We ran hybrid DFT (HSE06) on H-decorated B_Si near the interface of a HfO2/SiO2 stack on Si0.75Ge0.25(001) strained to the Si lattice (7.3 Å below interface 1 on the Si0.75Ge0.25 side, top SiO2/Si0.75Ge0.25(001) interface) (remark: one site in one model; one charge is only metastable; this method missed its lab check) and found that its transition level above valence band of Si0.75Ge0.25 (0/-1) is 1.17 eV.
We ran DFT (r2SCAN) on a Ge vacancy near the interface of SiO2 on Si0.75Ge0.25(110) strained to Si (2.8 Å into the Si0.75Ge0.25 from interface 1, at a site bonded to 4 Si) (remark: one site in one model; the defect moves or rebonds away from this site; its rebonding leaves an atom further out short of a bond; not converged with the cell's size; the same calculation in HSE06 missed its lab check) and found that its transition level above valence band of Si0.75Ge0.25 (-1/-3) is 0.52 eV.